As2S2Se (space group R3m, No. 160) | r2SCAN+rVV10 (remark: doubtful) | hole mass (harmonic mean over directions) 0.403 m_e
Hf3SeS5 (space group R3) | r2SCAN+D3(BJ) | hole mass (harmonic mean over directions) 0.755 m_e
Na2LaBiSe2S2 (space group P2/m) | LDA (VWN) | hole mass (harmonic mean over directions) 0.504 m_e
LiTaSe2 (space group P-6m2, No. 187) | SCAN | hole mass (harmonic mean over directions) 0.844 m_e
B5N4P (space group I-4, No. 82) | GGA-PBEsol | hole mass (harmonic mean over directions) 0.573 m_e | shear modulus (Hill average) 293.0 GPa | Young's modulus (Hill average) 668.2 GPa | elastic constant C11 662.2 GPa | elastic constant C12 110.6 GPa
Ca2SnSe2S (space group Imm2) | r²SCAN | hole mass (harmonic mean over directions) 0.261 m_e
BaSrPb2Br8 (space group P-1, No. 2) | r2SCAN+rVV10+SOC | hole mass (harmonic mean over directions) 1.136 m_e | energy of mixing from SrPbBr4 and BaPbBr4 in the C2/m structure 1.771 meV/atom
MgCd2ZnSe4 (space group Amm2, No. 38) | r²SCAN | hole mass (harmonic mean over directions) 0.322 m_e
Ag2CdZrTe4 (space group I-42m) | GGA-PBEsol | hole mass (harmonic mean over directions) 0.783 m_e | shear modulus (Hill average) 7.02 GPa | Young's modulus (Hill average) 20.03 GPa | elastic constant C11 53.38 GPa | elastic constant C12 45.14 GPa
Zn4SSeTe2 (space group Cm, No. 8) | GGA-PBEsol | hole mass (harmonic mean over directions) 0.189 m_e | shear modulus (Hill average) 26.75 GPa | Young's modulus (Hill average) 69.57 GPa | Poisson's ratio (Hill average) 0.300 | longitudinal speed of sound in a polycrystal 4.176 km/s
Zn3PBrI2 (space group Pm, No. 6) | rMGGAC | hole mass (harmonic mean over directions) 0.497 m_e
Mg2SiSe4 (space group Fd-3m) | OFR2 (remark: doubtful) | hole mass (harmonic mean over directions) 0.237 m_e
ZrRuI6 (space group P31m, No. 157) | rVV10 (remark: doubtful) | hole mass (harmonic mean over directions) 6.562 m_e
LiSrBi (space group P63/mmc, No. 194) | AM05 | hole mass (harmonic mean over directions) 0.094 m_e
HfSn2S4Se2 (space group Cm, No. 8) | r2SCAN+D3(BJ) | hole mass (harmonic mean over directions) 0.481 m_e | highest zone-centre vibration of the computed cell 329.1 cm⁻¹ | energy of mixing from Sn3S4Se2 and Hf3S4Se2 in the Cm structure 45.54 meV/atom
Ba3Sr3S2Se4 (space group Cm) | GGA-PBEsol | hole mass (harmonic mean over directions) 0.496 m_e | shear modulus (Hill average) 26.38 GPa | Young's modulus (Hill average) 66.02 GPa | highest zone-centre vibration of the computed cell 228.0 cm⁻¹ | energy of mixing from Ba3SSe2 and Sr3SSe2 in the P-3m1 structure 19.00 meV/atom | Poisson's ratio (Hill average) 0.251
MgCdAt4 (space group I41/a) | LDA (remark: doubtful) | hole mass (harmonic mean over directions) 0.448 m_e
Cs3RbPd2Te4 (space group C2, No. 5) | optB88-vdW | hole mass (harmonic mean over directions) 0.816 m_e
CuAlI4 (space group I-4, No. 82) | N12 (remark: doubtful) | hole mass (harmonic mean over directions) 2.061 m_e
Sr6Bi3I2Br (space group C2/m) | BLYP | hole mass (harmonic mean over directions) 0.396 m_e | energy of mixing from Sr2BiI and Sr2BiBr in the R-3m structure 3.265 meV/atom
K2NaLiZn2Te4 (space group C222) | GGA-PBEsol (remark: doubtful) | hole mass (harmonic mean over directions) 0.585 m_e
Pb3Zn3Te4Se2 (space group P1, No. 1) | rVV10 | hole mass (harmonic mean over directions) 0.326 m_e | shear modulus (Hill average) 10.18 GPa | Young's modulus (Hill average) 26.75 GPa | highest zone-centre vibration of the computed cell 225.2 cm⁻¹ | energy of mixing from PbZnSe2 and PbZnTe2 in the R3m structure 4.306 meV/atom | Poisson's ratio (Hill average) 0.314
CsKTl2O2 (space group Cm, No. 8) | r2SCAN+D3(BJ) (remark: doubtful) | hole mass (harmonic mean over directions) 2.214 m_e
Pb4S2SeTe (space group Cm) | r²SCAN (remark: doubtful) | hole mass (harmonic mean over directions) 0.158 m_e
Cs4Na3LiSe4 (space group I-42m, No. 121) | LDA | hole mass (harmonic mean over directions) 0.948 m_e | energy of mixing from CsNaSe and CsLiSe in the P4/nmm structure 9.344 meV/atom
SrCaNBr (space group P-3m1) | GGA-PBEsol (remark: doubtful) | hole mass (harmonic mean over directions) 3.926 m_e
MgHgZnSe3 (space group Pmm2) | GGA-PBEsol | hole mass (harmonic mean over directions) 0.210 m_e | shear modulus (Hill average) 17.90 GPa | Young's modulus (Hill average) 48.35 GPa | Poisson's ratio (Hill average) 0.350 | longitudinal speed of sound in a polycrystal 3.698 km/s
K2Cu2SeS (space group C2/m) | r2SCAN+D4 | hole mass (harmonic mean over directions) 0.278 m_e | energy of mixing from KCuSe and KCuS in the P63/mmc structure 2.418 meV/atom
Fr2K4I4BrCl (space group Cm, No. 8) | r²SCAN (remark: doubtful) | hole mass (harmonic mean over directions) 1.969 m_e
RbGeSbI6 (space group P312, No. 149) | TASK | hole mass (harmonic mean over directions) 6.443 m_e
Ca2SnGeAs4 (space group I-4) | TM (remark: doubtful: it relaxed to a cell whose proportions differ from the given one's by over 8%) | hole mass (harmonic mean over directions) 0.213 m_e
Cs4BeP2 (space group R-3m, No. 166) | r²SCAN | hole mass (harmonic mean over directions) 1.305 m_e